DFT results

## Cu₂O(100) with a bridging OH density of 5.6 nm⁻², as a model of the native oxide on Cu, reaction [C2H3O2]* + Ru(tmm)(CO)3 → [C2H3O2]Ru(tmm)(CO)2* + CO (Ru(tmm)(CO)3 = tricarbonyl(trimethylenemethane)ruthenium) at a full inhibitor layer of acetic acid (bound by AcOH + OH* → C2H3O2* + H2O; 5.6 per nm²), less one molecule per cell,, 1.43 nm² cell
r2SCAN+rVV10 results
remark: an unconfirmed saddle
reacting Ru–O bond distance at the saddle point: 2.67 angstrom
reacting Ru–C bond distance at the saddle point: 2.68 angstrom

## amorphous SiO₂ with a methylated surface, used as a model of SiOCH, having 2.8 Si-CH₃ and 1.4 OH per square nanometer, reaction Ru(chd)(CO)3 → Ru(chd)(CO)2* + CO (Ru(chd)(CO)3 = tricarbonyl(1,3-cyclohexadiene)ruthenium) at a full inhibitor layer of acetic acid (bound by AcOH + OH* → C2H3O2* + H2O; 0.7 per nm²), 1.45 nm² cell
r2SCAN+rVV10 results
remark: an unconfirmed saddle; one patch of a glass that a learned potential made; the slab may have a lower form
reacting Ru–O bond distance at the saddle point: 2.71 angstrom
reacting Ru–C bond distance at the saddle point: 2.73 angstrom

## amorphous Al₂O₃ with 7.2×10¹⁴ OH/cm², reaction [C5H7O2]* + Ru(tmm)(CO)3 → [C5H7O2]Ru(tmm)(CO)2* + CO (Ru(tmm)(CO)3 = tricarbonyl(trimethylenemethane)ruthenium) at a full inhibitor layer of acetylacetone (enol) (bound by Hacac + OH* → C5H7O2* + H2O; 3.6 per nm²), less one molecule per cell,, 1.11 nm² cell
r2SCAN+rVV10 results
remark: an unconfirmed saddle; one patch of a glass that a learned potential made; the slab has a lower form
reacting Ru–O bond distance at the saddle point: 2.64 angstrom
reacting Ru–C bond distance at the saddle point: 2.96 angstrom

## amorphous TiO2 with 4.1 OH per nm², reaction Ru(tmm)(CO)3 → Ru(tmm)(CO)2* + CO (Ru(tmm)(CO)3 = tricarbonyl(trimethylenemethane)ruthenium) at a full inhibitor layer of pyridine (bound by pyridine + H* → C5H6N*; 1.4 per nm²), 1.46 nm² cell
r2SCAN+rVV10 results
remark: an unconfirmed saddle; one patch of a glass that a learned potential made; the reference layer relaxed to a lower form
reacting Ru–O bond distance at the saddle point: 2.71 angstrom
reacting Ru–C bond distance at the saddle point: 2.68 angstrom

## bare Cu(111), reaction [C2F3O2]* + Ru(tmm)(CO)3 → [C2F3O2]Ru(tmm)(CO)2* + CO (Ru(tmm)(CO)3 = tricarbonyl(trimethylenemethane)ruthenium) at a full inhibitor layer of CF3COOH (bound by CF3COOH → C2O2F3* + ½ H2; 6.1 per nm²), 1.48 nm² cell
r2SCAN+rVV10 results
remark: a spectator ligand has slipped on or left its metal
reacting Ru–O bond distance at the saddle point: 2.22 angstrom
reacting Ru–C bond distance at the saddle point: 3.26 angstrom

## bare ruthenium(0001), reaction RuO4 → RuO3* + O* at a full inhibitor layer of trimethylamine (bound by NMe3 → C3H8N* + ½ H2; 3.2 per nm²), less one molecule per cell,, 1.57 nm² cell
r2SCAN+rVV10 results
remark: an unconfirmed saddle
shorter forming-or-breaking Ru-O distance at the TS: 2.04 angstrom
longer of the two Ru-O distances involved in the reaction at the transition state: 2.30 angstrom

## amorphous HfO2 with 6.7 OH per nm², reaction Ru(tmm)(CO)3 → Ru(tmm)(CO)2* + CO (Ru(tmm)(CO)3 = tricarbonyl(trimethylenemethane)ruthenium) at a full inhibitor layer of bis(dimethylamino)dimethylsilane (bound by SiMe2(NMe2)2 + H* → SiC4H12N* + C2H7N; 1.7 per nm²), 1.19 nm² cell
r2SCAN+rVV10 results
remark: one patch of a glass that a learned potential made
reacting Ru–O bond distance at the saddle point: 3.11 angstrom
reacting Ru–C bond distance at the saddle point: 3.23 angstrom

## clean C54-TiSi₂(001) surface, reaction [C2H3O2]* + Ru(tmm)(CO)3 → [C2H3O2]Ru(tmm)(CO)2* + CO (Ru(tmm)(CO)3 = tricarbonyl(trimethylenemethane)ruthenium) at a full inhibitor layer of acetic acid (bound by AcOH → C2H3O2* + H*; 3.2 per nm²), less one molecule per cell,, 1.57 nm² cell
r2SCAN+rVV10 results
remark: an unconfirmed saddle; the slab has a lower form
reacting Ru–O bond distance at the saddle point: 2.78 angstrom
reacting Ru–C bond distance at the saddle point: 3.17 angstrom